Simulation summary

r2SCAN+rVV10 predicts that a ferroelectric o-phase (Pca21) ZrO2 (001) layer between two grounded W (110) contacts (8 cation planes thick, bcc W strained to fit the film, abrupt single-domain model, polarization counted from cubic fluorite, with 1/2 F added for each outermost cation at its top interface, polarized toward the top interface, at the interface that the polarization points toward) (remark: not checked against measurements) has a max. height of film O above the film's terminating cation layer of 1.33 Å.